Simulation summary

A Co-on-Mn substitution in strontium manganese fluoride (SrMnF5) (space group C2/c, #15) (substitution level 1/4) was studied in CAM-B3LYP (remark: not the ground state), where its calculated HOMO-LUMO gap equals 6.029 eV, its total magnetic moment per cell equals 16 μB and its highest spin moment of any atom equals 3.427 μB.